Simulation summary

- Cu3AsS4 in I-42m, Au substituting for Cu (site 1 of 2), 1 in 12: DFT (PBEsol) substitutional energy 0.96 eV
- ZnTl2F4 in I4/mmm, no. 139, (100)-oriented surface, 8.2 Å film: DFT (PBEsol) calculated electronic band gap 3.85 eV
- PdPtS4 in C2/m, no. 12: TPSS calculated electronic band gap 0.60 eV
- Ba3InS4Cl in I4/mcm, neutral In vacancy, 36-atom cell: DFT (r2SCAN) (remark: doubtful) calculated widest band gap in the vicinity of the Fermi level 1.519 eV
- NbAlCN in P3m1, no. 156, point defect Hf(Nb) (next to 1 C and 4 N), 1 in 12: HSEsol density of states within about 0.4 eV of the Fermi energy 0.130 states/eV per atom
- Mo3TaTi in Fmm2, no. 42, (010)-oriented surface, 9.1 Å film: vdW-DF (remark: doubtful: it includes the strain energy of another functional's geometry) surface energy per unit area 2.40 J/m²
- Mn2ZrWO8 in Cmmm, (010) surface, 10.5 Å film: hybrid DFT (HSE06) (remark: not the ground state; doubtful: it includes the strain energy of another functional's geometry) surface energy per unit area 0.23 J/m²
- MnTi2Te6 in P-3m1, no. 164, point defect v(Te) (q = 0) (site 1 of 3), 36-atom cell, from the pure elements: rVV10 E_f 1.43 eV
- IrSnSe4 in C2/m, S substituting for Se (next to 1 Ir and 2 Sn), 1 in 24: r²SCAN+D3(BJ) a 11.50 angstrom, b-axis length 3.707 angstrom, unit cell dimension c 6.635 angstrom, mean dopant–neighbour distance over the 3 closest atoms 2.514 angstrom, volume change per atom -0.496 %
- ZnRhCa in Pnma, no. 62, (010)-oriented surface, 8.7 Å film: hybrid DFT (HSE06) calculated electronic band gap 0.00 eV
- RhPtPd6 in P4/mmm, Ag substituting for Pd (next to 8 Pd, 2 Pt and 2 Rh), 1 in 24: BEEF-vdW density of states within about 0.4 eV of the Fermi energy 1.601 states/eV per atom
- NiRhRu4 in P3m1, no. 156, (11-20)-oriented surface, 5.3 Å film: PET-OMat-S (machine-learned potential) surface energy per unit area 2.89 J/m²
- Al9Cu2Pt4 in P-1, no. 2: r²SCAN+rVV10 density of states within about 0.4 eV of the Fermi energy 0.203 states/eV per atom
- ZnSe in Pmmn, (010) surface, 12.3 Å film: hybrid DFT (HSE06) calculated Eg (direct) 2.705 eV; vs observed: bulk ZnSe (F-43m): band gap 2.58 eV (298 K)
- BiLa4As2Se in P2/m, no. 10, point defect Sb(Bi), 1 in 4: hybrid DFT (HSE06) density of states within about 0.4 eV of the Fermi energy 0.263 states/eV per atom
- Sn3TiS8 in P3m1, no. 156, point defect S(Sn) (q = 0) (site 3 of 3), 48-atom cell: r²SCAN+rVV10 (remark: doubtful: the cells may differ in a second way, such as a distortion that only some of them made, so their differences needn't come from the stated change) calculated widest band gap in the vicinity of the Fermi level 0.864 eV, calculated energy separation between the highest filled and lowest empty states 0.864 eV
- Sc2PTe2, point defect Cl(Te) in a sheet, 7.14% Cl: hybrid DFT (HSE06) vacuum work function 5.68 eV
- TiZrSe4 in P2/m, no. 10, point defect Bi(Se) (next to 2 Ti and 1 Zr), 12.5% Bi: r²SCAN+D3(BJ)+SOC density of states within about 0.4 eV of the Fermi energy 0.402 states/eV per atom
- Ag5Sr in F-43m, no. 216, point defect v(Ag) (q = 0) (6-fold site), 24-atom cell: DFT (PBEsol) density of states within about 0.4 eV of the Fermi energy 0.380 states/eV per atom
- HfTi6Sn4 in R-3m, (10-11) surface, 9.5 Å film: DFT (PBEsol) vacuum work function 3.88 eV
- A15 Cr3Si, point defect Y(Cr), 1 in 24: DFT (PBEsol) substitutional energy 3.64 eV
- AlGa4Zn3Ca2 in P-4m2, no. 115, point defect Ge(Al), 1 in 4: hybrid DFT (HSE06) density of states within about 0.4 eV of the Fermi energy 0.240 states/eV per atom
- Nb2Y2C3 in C2/m, no. 12, (001)-oriented surface, 10.9 Å film: HISS+SOC density of states within about 0.2 eV of the Fermi energy 0.265 states/eV per atom
- ZrPtSe2Te2 in P3m1, As substituting for Se (next to 3 Zr), 1 in 8: TM (remark: doubtful: it includes the strain energy of another functional's geometry) substitutional energy 1.28 eV
- Au6Ca2Sb in P-3m1, no. 164, (10-10)-oriented surface, 5.5 Å film: DFT (r2SCAN) surface energy per unit area 0.80 J/m²
- RaB2SnO6 in R-3, no. 148, point defect v(Sn) (q = 0), 40-atom cell: PBEsol0 (remark: doubtful: the cell's symmetry or starting geometry may have kept it from a lower structure) calculated energy separation between the highest filled and lowest empty states 0.055 eV
- ZrY2O5 in C2/c, no. 15, point defect v(Y) (q = 0), 32-atom cell: hybrid DFT (HSE06) calculated widest band gap in the vicinity of the Fermi level 3.097 eV, calculated energy separation between the highest filled and lowest empty states 1.841 eV, net magnetic moment of the simulation cell (spin only) 3 μB, largest local magnetic moment (spin contribution) 0.843 μB
- CoNb3Sb in P2_1/m, no. 11: r²SCAN+rVV10 density of states within about 0.4 eV of the Fermi energy 0.725 states/eV per atom
- YLaO3 in Pmn2_1, no. 31: DFT (r2SCAN) mixing enthalpy with respect to Pnma Y2O3 and Pnma La2O3 37.34 meV per atom
- Sn2Ru3Sc in P-3m1, no. 164, point defect v(Ru) (q = 0) (next to 6 Ru, 1 Sc and 7 Sn), 36-atom cell: DFT (r2SCAN) average outward displacement of the defect's nearest neighbors -0.011 angstrom, maximum displacement of a host atom from its unrelaxed position 0.028 angstrom
- SnPt3Se8 in P-3m1, P substituting for Se (site 1 of 4), 1 in 32: optB88-vdW density of states within about 0.4 eV of the Fermi energy 0.171 states/eV per atom
- Ni2Cu2IrTa in Imm2, no. 44: DFT (LDA) (remark: doubtful: it includes the strain energy of another functional's geometry) mixing enthalpy with respect to F-43m TaIrCu4 and F-43m TaIrNi4 16.96 meV per atom